Simulation summary

crystal & case & functional & remark & result \\
\hline
reaction Ti(N(CH3)2)4* + H* → Ti(N(CH3)2)3* + HN(CH3)2* on Si-terminated C54-TiSi2(111) precovered with 13.2 H per nm² & 1.82 nm² of surface per periodic cell & RPBE//rev-vdW-DF2 & the layer has a lower arrangement that the search missed; the surface itself rearranges; the layer rearranges into a lower form than its reference; the search may have missed a lower arrangement of the layer; may include a further rebuilding of the surface; the clean surface was searched harder than the layer; the clean surface's cell may differ in width; the clean surface's value is doubtful & TS energy shift, covered minus clean surface, gas-referenced 1.09 eV \\
diamond cubic silicon & Cu$_{i}$–Sn$_{Si}$ center, charge 0, spin 1/2, about C2v symmetry, nucleus: Si with 4 Si at 2.36 to 2.39 Å and 1 Cu at 2.44 Å, 2.44 Å from the atom with the most spin, mean of 2 alike & HSE & probably depends on the cell's size; the isotropic part lacks core polarization & ²⁹Si HFC A$_{xx}$ (principal value of smallest magnitude) -23.5 MHz; ²⁹Si principal hyperfine coupling constant (intermediate in magnitude) -24.6 MHz; ²⁹Si A-tensor eigenvalue of greatest magnitude -24.6 MHz \\
Ge-substituted BAs (F-43m, As-site dopant fraction 6.25%, dopant concentration 2.3×10²¹ cm⁻³) & periodically repeated neutral dopants, lattice constants fixed at the undoped r2SCAN values, no SOC & TASK on r2SCAN geometries & the same calculation in HSE06 missed its lab check & calculated dopant-induced band-gap change ΔE$_g$ between host-derived band edges -0.107 eV \\
exit-channel complex of the gas-phase IrCl₃ + SiH₂Cl₂ → IrHCl₂ + SiHCl₃ ligand exchange & spin triplet & PBE0-D3(BJ)//ωB97X-D3(BJ) & not checked against measurements; strong spin-orbit coupling is left out & enthalpy minus the summed enthalpies of the isolated reactants, all at 298 K -130.3 kJ/mol \\